Calculations on TiNb2Mn3 [P4/mmm] (+1% uniaxial strain along [100]) with PBEsol yield a net spin moment of 0.05 Bohr magnetons per atom.

With rev-vdW-DF2, we obtain for Cr2AlC [C2/m] a net spin moment of 0.34 Bohr magnetons per atom.

Calculations on VCr2S6 [P-31m] with LDA yield a net spin moment of 0.56 Bohr magnetons per atom.

With PBEsol+U, we obtain for BaCo2F6 [P-31m] a net spin moment of 0.67 Bohr magnetons per atom.